Task: estimate the SevenNet-l3i5 (machine-learned potential) result for CrTiN2 (space group P-6m2) (remark: without LO-TO splitting).
Answer: highest phonon wavenumber at q = 0 (without LO–TO splitting) 520 cm-1

Task: estimate the SevenNet-l3i5 (machine-learned potential) result for TlSe-type thallium indium sulfide (remark: without LO-TO splitting).
Answer: highest phonon wavenumber at q = 0 (without LO–TO splitting) 304 cm-1

Q: What does r2SCAN give for Ga8CuLu2 (space group P4/mmm) (remark: without LO-TO splitting)?
A: The highest phonon wavenumber at q = 0 (without LO–TO splitting) is 224 cm-1.

Q: What does SevenNet-l3i5 (machine-learned potential) give for Al7CoTi4 (space group Imm2) (remark: without LO-TO splitting)?
A: The highest phonon wavenumber at q = 0 (without LO–TO splitting) is 372 cm-1.